* Mn6ZnHgCN [No. 99], 1 + 1 superlattice: DFT-PBE ΔEf -0.08 eV/atom
* AlVSe2S2 [No. 6], 1 + 1 superlattice: DFT-r2SCAN magnetic moment 0.08 μB per atom
* Au [Fm-3m]: DFT (LDA) (remark: doubtful) mean density of states in a window of roughly ±0.4 eV centred on EF 0.285 states/eV per atom
* HgZnSe2 [No. 160]: PBEsol+D3 theoretical band-gap energy 0.00 eV
* SnSSe, 2D sheet: PBE0@PBE (remark: doubtful) electron affinity χ 4.82 eV
* NiB [No. 62]: DFT-PBEsol theoretical band-gap energy 0.00 eV [measured: NiB (Cmcm): band gap 0 eV (metallic, no gap)]
* In4AsPSb2 [No. 17], 2 + 2 superlattice: PET-MAD-S 1.6 (machine-learned potential) ΔEf -0.27 eV/atom
* InGaO2, 2D sheet, two layers, parallel, O over O: DFT-PBE (remark: doubtful: the smearing may have much effect on the result) theoretical minimum vertical band gap 0.922 eV
* WSeTe, 2D sheet, two layers, turned 180°, Te over a hollow: vdW-DF-C09 (remark: doubtful) electron affinity χ 4.72 eV
* Eu2STe [No. 123]: PET-OMat-S (machine-learned potential) ΔEf -1.84 eV/atom
* In2AlGaSSe3 [No. 156], 1 + 1 superlattice: PET-OMat-S+D3(BJ) (machine-learned potential) ΔEf -0.54 eV/atom
* TiSSe, 2D sheet, two layers, turned 180°, Se over Se: DFT-r2SCAN work function Φ 5.57 eV
* SnS2, 2D sheet, two layers, turned 180°, S over Sn: r2SCAN+rVV10 ionization energy 7.05 eV
* PtS2, 2D sheet, two layers, turned 180°, S over S: DFT-PBE electron affinity χ 4.69 eV
* TaWMo4 [No. 67], 2 + 2 superlattice: PET-MAD-S 1.6 (machine-learned potential) mean atomic volume 16.1 Å³/atom
* MnCoPt3Ni3 [No. 25], 1 + 1 superlattice: WC (remark: doubtful: it includes the strain energy of another functional's geometry) ΔEf -0.12 eV/atom
* ZnCdTe2 [P-4m2]: DFT (LDA) theoretical band-gap energy 0.74 eV
* WS2, 2D sheet, two layers, turned 180°, S over W: DFT-HSE06 ionization energy 5.87 eV
* CoNiSi4 [P4/mmm]: DFT-PBE a-axis length 3.806 angstrom, c 5.386 angstrom, calculated density 4.896 g/cm³, avg. NN distance rNN 2.322 angstrom, average distance from Si to its 10 nearest neighbors 2.547 angstrom
* Hf2N2IBr, 2D sheet, two layers, parallel, I over Hf: AM05 (remark: doubtful) electron affinity χ 4.82 eV
* TiWV2O8 [No. 3], 2 + 2 superlattice: PET-OMat-S (machine-learned potential) mean atomic volume 11.1 Å³/atom
* TiSe2, 2D sheet: DFT-r2SCAN mean density of states in a window of roughly ±0.2 eV centred on EF 0.247 states/eV per atom
* Pb2SSe [Pmn21]: DFT (LDA) mean atomic volume 25.8 Å³/atom
* Th2SiGeTe2 [No. 129], 2 + 2 superlattice: DFT-PBEsol (remark: doubtful: the k-mesh, or the interpolation on it, may be too coarse) mean density of states in a window of roughly ±0.4 eV centred on EF 0.280 states/eV per atom